DFT results

* low-density non-crystalline InGaZnO4 (mass density 4.75 g/cm³), In atom (bonded to 6 O at 2.05 to 2.33 Å), defect-free, quenched sample 1: r2SCAN with semicore states (remark: such values missed their lab check, which had only other elements; a learned potential made the glass) C_Q (e²qQ/h) of ¹¹⁵In -252 MHz